Simulation summary

r²SCAN+rVV10 with HSE06 band edges gives the Pb_As defect in As2Se3 (arsenic selenide) (space group C2/m, monoclinic) (on the 4i site with 3 Se neighbours at a mean 2.47 Å, in the growth that favours it most, with chemical potentials relative to the elements of -1.33 eV for Pb and -0.31 eV for As) (remark: not checked against measurements) a defect formation energy at the valence band maximum (q = -1) of 0.65 eV and a formation energy with the Fermi level at midgap of 0.12 eV.
r²SCAN with HSE06 band edges gives the Ru_i defect in cubic lanthana (in the growth that favours it most, with chemical potentials relative to the elements of 0 eV for Ru) (remark: a lower state may be missing; not checked against measurements) a defect formation energy at the valence band maximum (q = +3) of -4.25 eV, a defect formation energy at the valence band maximum (q = +2) of -2.52 eV, a defect formation energy at the valence band maximum (q = +1) of 0.71 eV, a defect formation energy at the valence band maximum (q = 0) of 4.28 eV and a formation energy with the Fermi level at midgap of 2.40 eV.
r²SCAN with HSE06 band edges gives the Pt_Ga defect in Ga3AlP4 (space group P-43m, cubic) (an ordered alloy, in the growth that favours it most, with chemical potentials relative to the elements of -1.29 eV for Pt and -0.5 eV for Ga) (remark: the defect may not keep this charge in a larger cell; not checked against measurements) a defect formation energy at the valence band maximum (q = +3) of 2.66 eV.
r²SCAN with HSE06 band edges gives Sn on As's site in CuAu-ordered GaAlAs2 (space group P-4m2) (an ordered alloy, in the growth that favours it most, with chemical potentials relative to the elements of 0 eV for Sn and -0.9 eV for As) (remark: the defect may not keep this charge in a larger cell; not checked against measurements) a defect formation energy at the valence band maximum (q = +3) of 2.53 eV and a defect formation energy at the valence band maximum (q = +2) of 2.02 eV.
r²SCAN with HSE06 band edges + a hydrogenic model with r²SCAN's band mass gives the Al_Zn defect in MgZnO2 (space group Pmc2_1, orthorhombic) (an ordered alloy, in the growth that favours it most, with chemical potentials relative to the elements of -3.57 eV for Al and 0 eV for Zn) (remark: the host itself is unstable; the chemical potentials are unsure; not checked against measurements) a defect formation energy at the valence band maximum (q = 0) of 0.94 eV.
r²SCAN with HSE06 band edges gives Bi on P's site in zinc-blende AlP (space group F-43m) (with chemical potentials relative to the elements of 0 eV for Bi and 0 eV for P) (remark: not checked against measurements) a defect formation energy at the valence band maximum (q = +2) of 1.92 eV, a defect formation energy at the valence band maximum (q = 0) of 2.34 eV and a formation energy with the Fermi level at midgap of 2.34 eV.
HSE06 predicts that the Mo_i defect in Al7BN8 (space group Cm, monoclinic) (an ordered alloy, with the pure elements as reservoirs) (remark: a lower state may be missing; an unsure finite-size correction; a hybrid suits this metal reservoir poorly; not checked against measurements) has a defect formation energy at the valence band maximum (q = +5) of -2.95 eV.
r²SCAN with HSE06 band edges gives the Zn_i defect in α-tellurium dioxide (in the growth that favours it most, with chemical potentials relative to the elements of -1.99 eV for Zn) (remark: a lower state may be missing; not checked against measurements) a defect formation energy at the valence band maximum (q = -1) of 6.72 eV and a defect formation energy at the valence band maximum (q = -2) of 9.02 eV.
r²SCAN with HSE06 band edges gives the Sc_Si defect in Si2CN4 (silicon carbodiimide nitride) (space group Aea2, orthorhombic) (with chemical potentials relative to the elements of -4.75 eV for Sc and -2.98 eV for Si) (remark: the host itself is unstable; the chemical potentials are unsure; not converged with the cell's size; the defect may not keep this charge in a larger cell; not checked against measurements) a defect formation energy at the valence band maximum (q = -2) of 10.67 eV.
r²SCAN with HSE06 band edges predicts that the Zr_Y defect in rhombohedral yttrium oxyfluoride (space group R-3m, rhombohedral) (in the growth that favours it most, with chemical potentials relative to the elements of -0.39 eV for Zr and -1.76 eV for Y) (remark: the defect may not keep this charge in a larger cell; not checked against measurements) has a defect formation energy at the valence band maximum (q = -4) of 26.83 eV.
r²SCAN+rVV10 with HSE06 band edges + a polaron self-interaction correction gives the Bi_Mg defect in MgZnSe2 (space group P-4m2, tetragonal) (an ordered alloy, in the growth that favours it most, with chemical potentials relative to the elements of 0 eV for Bi and -2.22 eV for Mg) (remark: not checked against measurements) a defect formation energy at the valence band maximum (q = 0) of 1.59 eV.
r²SCAN+rVV10 with HSE06 band edges predicts that interstitial Fe in wurtzite CdSe (space group P63mc) (in the growth that favours it most, with chemical potentials relative to the elements of 0 eV for Fe) (remark: a lower state may be missing; an unsure finite-size correction; not checked against measurements) has a defect formation energy at the valence band maximum (q = +3) of -0.01 eV.
r²SCAN+rVV10 with HSE06 band edges predicts that the P_Sb defect in Al2SbAs (space group P-4m2, tetragonal) (an ordered alloy, in the growth that favours it most, with chemical potentials relative to the elements of -1.46 eV for P and -0.48 eV for Sb) (remark: not checked against measurements) has a defect formation energy at the valence band maximum (q = 0) of 0.07 eV and a formation energy with the Fermi level at midgap of 0.07 eV.
r²SCAN with HSE06 band edges gives the Ar_i defect in ScAl7N8 (space group Cm, monoclinic) (an ordered alloy, in the growth that favours it most, with chemical potentials relative to the elements of 0 eV for Ar) (remark: a lower state may be missing; not converged with the cell's size; not checked against measurements) a defect formation energy at the valence band maximum (q = +1) of 7.07 eV, a defect formation energy at the valence band maximum (q = 0) of 9.00 eV, a defect formation energy at the valence band maximum (q = -1) of 14.52 eV, a defect formation energy at the valence band maximum (q = -2) of 20.13 eV and a formation energy with the Fermi level at midgap of 9.00 eV.
r²SCAN+rVV10 with HSE06 band edges gives Br on Se's site in Ge4Se3S (space group P-1) (an ordered alloy, on the 2i site with 3 Ge neighbours at a mean 2.56 Å, in the growth that favours it most, with chemical potentials relative to the elements of -1.08 eV for Br and -0.48 eV for Se) (remark: not checked against measurements) a defect formation energy at the valence band maximum (q = +1) of 0.25 eV, a defect formation energy at the valence band maximum (q = -1) of 2.91 eV and a formation energy with the Fermi level at midgap of 0.98 eV.
r²SCAN with HSE06 band edges predicts that the Ti_i defect in rutile germania (space group P4_2/mnm, tetragonal) (in the growth that favours it most, with chemical potentials relative to the elements of -4.55 eV for Ti) (remark: a lower state may be missing; an unsure finite-size correction; not checked against measurements) has a defect formation energy at the valence band maximum (q = +4) of -4.58 eV, a defect formation energy at the valence band maximum (q = +3) of -2.02 eV and a formation energy with the Fermi level at midgap of 2.93 eV.
r²SCAN with HSE06 band edges predicts that the Be_Nb defect in B-niobium(V) oxide (in the growth that favours it most, with chemical potentials relative to the elements of -4.85 eV for Be and -7.36 eV for Nb) (remark: not checked against measurements) has a defect formation energy at the valence band maximum (q = +3) of 0.67 eV, a defect formation energy at the valence band maximum (q = +2) of 1.72 eV, a defect formation energy at the valence band maximum (q = +1) of 2.85 eV, a defect formation energy at the valence band maximum (q = 0) of 4.27 eV, a defect formation energy at the valence band maximum (q = -2) of 8.60 eV and a defect formation energy at the valence band maximum (q = -3) of 9.89 eV.
r²SCAN+rVV10 with HSE06 band edges gives the Ta_Al defect in GaAlSb2 (space group P-4m2, tetragonal) (an ordered alloy, in the growth that favours it most, with chemical potentials relative to the elements of -0.41 eV for Ta and -0.38 eV for Al) (remark: not checked against measurements) a defect formation energy at the valence band maximum (q = +2) of 2.66 eV, a defect formation energy at the valence band maximum (q = +1) of 2.60 eV, a defect formation energy at the valence band maximum (q = 0) of 2.90 eV, a defect formation energy at the valence band maximum (q = -1) of 4.32 eV, a defect formation energy at the valence band maximum (q = -2) of 5.95 eV and a defect formation energy at the valence band maximum (q = -3) of 7.02 eV.
r²SCAN with HSE06 band edges predicts that the Sc_Dy defect in Dy2O3 (dysprosia) (space group Ia-3, cubic) (on the 8a site with 6 O neighbours at a mean 2.28 Å, with chemical potentials relative to the elements of 0 eV for Sc and 0 eV for Dy) (remark: the guest's 4f shell is frozen; not checked against measurements) has a defect formation energy at the valence band maximum (q = 0) of 0.14 eV, a defect formation energy at the valence band maximum (q = -2) of 11.50 eV and a formation energy with the Fermi level at midgap of 0.14 eV.
r²SCAN with HSE06 band edges gives I on P's site in InAlP2 (space group P-4m2) (in the growth that favours it most, with chemical potentials relative to the elements of -1.06 eV for I and -0.73 eV for P) (remark: the defect may not keep this charge in a larger cell; not checked against measurements) a defect formation energy at the valence band maximum (q = -1) of 6.19 eV.
r²SCAN with HSE06 band edges predicts that the Mo_i defect in zinc-blende ZnS (in the growth that favours it most, with chemical potentials relative to the elements of 0 eV for Mo) (remark: a lower state may be missing; an unsure finite-size correction; not checked against measurements) has a defect formation energy at the valence band maximum (q = +4) of 1.06 eV and a defect formation energy at the valence band maximum (q = +3) of 0.20 eV.
r²SCAN+rVV10 with HSE06 band edges + a hydrogenic model with r²SCAN's band mass gives the Cu_Pb defect in B1 lead(II) sulfide (in the growth that favours it most, with chemical potentials relative to the elements of -0.21 eV for Cu and -0.97 eV for Pb) (remark: not checked against measurements) a defect formation energy at the valence band maximum (q = 0) of 0.88 eV.
r²SCAN with HSE06 band edges gives N on O's site in rhombohedral BaTiO3 (space group R3m) (in the growth that favours it most, with chemical potentials relative to the elements of -1.03 eV for N and -4.12 eV for O) (remark: an unsure finite-size correction; not checked against measurements) a defect formation energy at the valence band maximum (q = +5) of -3.93 eV.
r²SCAN with HSE06 band edges gives the Mg_Ga defect in beta-gallium(III) oxide (on the 4i site with 6 O neighbours at a mean 2.00 Å, in the growth that favours it most, with chemical potentials relative to the elements of -5.22 eV for Mg and -3.57 eV for Ga) (remark: not checked against measurements) a defect formation energy at the valence band maximum (q = +1) of 1.76 eV.